Simulation summary

Formula; Theory; Remark; Static dielectric constant
a-TiO2–Nb2O5 (95.8 mol% TiO2, 4.2 mol% Nb2O5); r²SCAN; a learned potential made the glass; 30.7
amorphous Al54Hf36La10 oxide; r²SCAN; a learned potential made the glass; 14.6
a-As50Sb12P8Te30 (at.%); r²SCAN; a learned potential made the glass; 27.0
a-HfO2–SrO–Al2O3–BaO (53.3 mol% HfO2, 24.4 mol% SrO, 11.1 mol% Al2O3, 11.1 mol% BaO); r²SCAN; a learned potential made the glass; 14.0
a-ZnO–WO3–SiO2 (66 mol% ZnO, 20 mol% WO3, 14 mol% SiO2); r²SCAN; a learned potential made the glass; 11.3
a-SiO2–SrO–GeO2–MgO (65 mol% SiO2, 16 mol% SrO, 10 mol% GeO2, 9 mol% MgO); r²SCAN; a learned potential made the glass; 6.29
a-Si0.3N0.3H0.4 (ρ = 2.188 g/cm³); r²SCAN; a learned potential made the glass; 6.02
a-Ge12Sb28Se60 (at.%); r²SCAN; a learned potential made the glass; 20.0
a-ZnO–WO3–SiO2 (78 mol% ZnO, 17 mol% WO3, 5 mol% SiO2); r²SCAN; a learned potential made the glass; 12.8
a-ZnO–WO3–In2O3 (69.6 mol% ZnO, 21.7 mol% WO3, 8.7 mol% In2O3); r²SCAN; a learned potential made the glass; 14.2
amorphous Si63B23Al14 oxide; r²SCAN; a learned potential made the glass; 4.19
a-ZnO–SiO2–In2O3 (66 mol% ZnO, 30.9 mol% SiO2, 3.1 mol% In2O3); r²SCAN; a learned potential made the glass; 9.27